DFT results

Compound	Case	Method	Remark	Transition-state energy (relative to the separated reactants) [eV]	Activation barrier (from the adsorbed state) [eV]
methylated amorphous SiO2 with 2.8 Si-CH3/nm² and 1.4 OH/nm² (model of SiOCH)	reaction [C4H9O3P]H* + MoO2Cl2 → [C4H9O3P]MoO2Cl* + HCl at a full inhibitor layer of butylphosphonic acid (bound by BuPO3H2 + OH* → PC4H10O3* + H2O; 0.7 per nm²), 1.45 nm² of surface per supercell	r2SCAN+rVV10	not checked against measurements; from a constrained structure, not a true saddle; one patch of a glass that a learned potential made; the constraint may raise the top; the slab may have a lower form	-0.31	0.61